Calculated properties

| crystal | symmetry | system | method | remark | surface energy σ [J m-2] | lab value |
|---|---|---|---|---|---|---|
| (11-20) GaAl3N2P2 surface | P3m1 | 5.2 Å film | GAM | doubtful: it includes the strain energy of another functional's geometry | 0.65 | - |
| VCo3Ni4 | I4/mmm | (100) surface, 5.2 Å film | DFT (PBEsol) | doubtful | 2.94 | - |
| (010) NbMo5 surface | C2/m | 8.9 Å film | DFT (PBEsol) | - | 3.03 | - |
| (110) YWC2 surface | Pnma | 5.8 Å film | PET-OMat-S (machine-learned potential) | - | 2.15 | - |
| (311) Ta surface | Im-3m | 4.5 Å film | DFT (r2SCAN) | - | 2.89 | Ta (Im-3m): mean surface energy 2.5 J/m² (solid-vapor, at the melting point) |
| L12 NbRu3 | Pm-3m | (311) surface, 4.6 Å film | hybrid DFT (HSE06) | doubtful: it includes the strain energy of another functional's geometry | 2.93 | - |
| (100) ordered Mg0.25Zn0.75O surface | I4/mmm | 8.5 Å film | DFT (PBEsol) | - | 0.82 | - |
| Y6Al2C | Fm-3m | (111) surface, 16.6 Å film | DFT (PBEsol) | - | 1.10 | - |
| (11-20) CsFeGaF6 surface | P312 | 10.8 Å film | PET-OMat-S (machine-learned potential) | - | 0.33 | - |
| hcp Ru | P63/mmc | (10-11) surface, 8.2 Å film | EAM (force field) | - | 2.98 | - |
| (11-20) MgSc4PdCu2 surface | R-3m | 11.7 Å film | hybrid DFT (HSE06) | doubtful: it includes the strain energy of another functional's geometry | 1.23 | - |
| (100) IrB surface | Cmcm | 10.1 Å film | MACE-MPA-0 (machine-learned potential) | - | 2.22 | - |
| (010) GaAlBAs3 surface | Cm | 5.6 Å film | PET-OMAD-S (machine-learned potential) | - | 0.74 | - |
| (100) Ca2CdAsSb surface | Cmc21 | 8.8 Å film | rSCAN | doubtful: it includes the strain energy of another functional's geometry | 0.81 | - |
| (001) IrPt surface | I41/amd | 3.9 Å film | DFT (r2SCAN) | - | 2.54 | - |
| (10-10) MgAgCl3 surface | P-31m | 5.7 Å film | N12 | doubtful: it includes the strain energy of another functional's geometry | 0.17 | - |
| (010) Rb2PdO2 surface | Cmc21 | 11.2 Å film | DFT (r2SCAN) | - | 0.65 | - |
| Ta2RuNiSn2 | I-42d | (110) surface, 4.3 Å film | DFT (PBEsol) | - | 2.02 | - |
| Ta5Nb4Ru | P4/mmm | (101) surface, 9.5 Å film | MS0 | doubtful: it includes the strain energy of another functional's geometry | 2.76 | - |
| TiMoTaC3 | C2/m | (010) surface, 4.6 Å film | MACE-MPA-0 (machine-learned potential) | - | 3.14 | - |
| (11-20) KTlI2 surface | R-3m | 9.8 Å film | hybrid DFT (HSE06) | - | 0.14 | - |
| (001) La3Pt2Cu4 surface | C2/m | 8.0 Å film | WC | - | 1.25 | - |
| (100) K2CdSnS4 surface | C2 | 7.1 Å film | r²SCAN+D3(BJ) | - | 0.36 | - |
| (001) CaZnAs surface | C2/m | 12.7 Å film | hybrid DFT (HSE06) | doubtful: it includes the strain energy of another functional's geometry | 0.45 | - |